compound & system & functional & remark & common logarithm of the zero-point-corrected back-reaction rate in s⁻¹ at 125 °C & common logarithm of the zero-point-corrected back-reaction rate in s⁻¹ at 400 °C \\
\hline
non-defect O atom near the interface of a-InGaZnO4 with an a-SiO2 overlayer & 3.3 Å into the amorphous InGaZnO4 from interface 1, total charge +1, reaction: O-H → H on another O, sought towards the channel's middle & HSE06 + transition-state theory with a kT/h prefactor & one path at one site in one model; may include a change elsewhere in the stack; the products have a lower arrangement; not checked against measurements & 8.9 & 10.8 \\